LiCuGa₂Se₂S₂ (space group C2) was studied in PBEsol, where its vL (polycrystal) equals 4.625 km/s, its speed of sound (shear waves, polycrystal) equals 2.444 km/s and its Debye temperature from elastic constants equals 297.8 K.
Within PBEsol, LaAg3In2 (space group Cmmm) is found to have a vL (polycrystal) of 3.916 km/s, a speed of sound (shear waves, polycrystal) of 2.090 km/s and a Debye temperature from elastic constants of 248.3 K.
Mo₆PtAl intermetallic (space group Pm3̄) was studied in PET-OMAD-S (machine-learned potential), where its vL (polycrystal) equals 6.174 km/s, its speed of sound (shear waves, polycrystal) equals 3.417 km/s and its Debye temperature from elastic constants equals 459.1 K.
Within PET-OMat-S (machine-learned potential), ordered Al₀.₅In₀.₅P₀.₇₅Sb₀.₂₅ (space group Pmm2) is found to have a vL (polycrystal) of 5.065 km/s, a speed of sound (shear waves, polycrystal) of 2.834 km/s and a Debye temperature from elastic constants of 318.9 K.